First-principles data

formula  symmetry  system  method  remark  result  experiment
MoCo2B4  -  slab cut parallel to the (001) plane, about 12 Å thick, with Ru for the outermost Co  DFT (PBEsol)  -  average nearest-neighbor distance 1.955 Å; thickness t measured between outermost atomic centres 10.94 Å; separation between a replacement atom and the closest atom in the rest of the thin film 2.113 Å  -
fcc Cu (001) surface  -  7.3 Å film  PBEsol+D3(BJ)  -  DOS within ~0.2 eV of E_F 0.273 states/eV per atom  -
WSeTe  -  niobium-for-tungsten substitution (Nb_W) in a sheet, 1 in 12  vdW-DF-cx  doubtful: it includes the strain energy of another functional's geometry  energy of substitution -1.19 eV  -
AuCu5  -  slab cut parallel to the (001) plane, about 13 Å thick ({111} on the underlying cubic axes)  DFT (LDA)  -  work function φ 5.10 eV  -
Cr2Se3  R-3, No. 148  neutral oxygen in an interstitial position (O_i), 30-atom cell  DFT (PBEsol)  doubtful: the average over energy may be far from the value at the Fermi level itself, and can even change the other way  DOS within ~0.4 eV of E_F 0.298 states/eV per atom  -
PbCdTe2  -  neutral antisite tellurium on the cadmium sublattice (Te_Cd) in a sheet, 36-atom cell  DFT (PBE)  -  thickness t measured between outermost atomic centres 5.927 Å; avg. 1NN radial relaxation around the defect (+ outward, − inward) 0.259 Å; maximum host-atom displacement 0.513 Å  -
PtCoO2  R-3m  neutral H interstitial, 28-atom cell, from the pure elements  DFT (PBEsol)  -  formation enthalpy 0.30 eV  -
LiMnPO4  I-4  (100) surface, 9.7 Å film  DFT (PBEsol)  -  calculated E_g 1.64 eV  -
Ga2Al2PAs3 (11-20) surface  R3m, No. 160  9.8 Å film  DFT (LDA)  -  average nearest-neighbor distance 2.379 Å; vertical distance between the film's topmost and bottommost nuclei 8.435 Å; shortest interatomic distance 2.296 Å  -
WMo4 (110) surface  I4/m, No. 87  9.9 Å film  DFT (r2SCAN)  doubtful: it includes the strain energy of another functional's geometry  γ_surf 3.32 J m-2  -
chalcopyrite MgSiN2  I-42d  neutral N vacancy, 32-atom cell, from the pure elements  PET-OMat-S (machine-learned potential)  -  formation enthalpy 4.37 eV  -
SiGe  P1  neutral Ge interstitial, 36-atom cell  DFT (LDA)  -  calculated energy gap between occupied and unoccupied states 0.000 eV  -
CoPtSi2 (001) surface  P2_1, No. 4  9.4 Å film  DFT (PBE)  -  work function φ 5.10 eV  -
rock-salt HfN  Fm-3m  -  DFT (PBE)  -  a 4.542 Å; calculated density 13.64 g cm⁻³; average nearest-neighbor distance 2.271 Å; shortest interatomic distance 2.271 Å  a = 4.518 Å (fcc), density = 13.94 g/cm³ (fcc)
ZrTaC2 (11-20) surface  R-3m, No. 166  8.0 Å film  DFT (PBEsol)  -  DOS within ~0.2 eV of E_F 0.294 states/eV per atom  -
LaNbO4 (001) surface  I4_1/a, No. 88  8.6 Å film  DFT (PBEsol)  -  ionization potential (IP) 6.88 eV  -